- LaBiFe2O6 [R32]: hybrid DFT (HSE06) (remark: doubtful: the cell and its end members may not have kept one structure) ΔE_mix vs. R-3c LaFeO3 and R-3c BiFeO3 -1.887 meV/atom